Simulation summary

Within optB86b-vdW on r²SCAN geometries, Cu in solid solution in Ta2N (ditantalum nitride) (space group P-31m, trigonal) (Δμ_i ≤ 0 and vacancy E_f ≥ 0 as the only bounds on the rich limits, no limits from other compounds) (remark: the same calculation in r2SCAN missed its lab check) is found to have an equilibrium activation energy of diffusion by Ta vacancies, from its most stable site (Ta-rich) of 5.73 eV and an equilibrium activation energy of diffusion by Ta vacancies, from its most stable site (N-rich) of 4.18 eV.
Cu in solid solution in Ta2C (tantalum hemicarbide) (space group P-3m1, trigonal) (Δμ_i ≤ 0 and vacancy E_f ≥ 0 as the only bounds on the rich limits, no limits from other compounds) was studied in RPBE on r²SCAN geometries (remark: the same calculation in r2SCAN missed its lab check), where its equilibrium activation energy of diffusion by Ta vacancies, from its most stable site (Ta-rich) equals 7.37 eV and its equilibrium activation energy of diffusion by Ta vacancies, from its most stable site (C-rich) equals 6.38 eV.